Compound  System  Theory  Remark  Transition level above valence band of Si0.75Ge0.25 (0/-2) [eV]
near-interface V_Ge in a SiO2/Si0.75Ge0.25(001) stack (Si0.75Ge0.25 strained to the Si lattice)  2.1 Å into the Si0.75Ge0.25 from interface 1, at a site bonded to 1 Ge + 3 Si  r²SCAN  one site in one model; the defect moves or rebonds away from this site; includes a wider rearrangement of the stack; the same calculation in HSE06 missed its lab check  0.52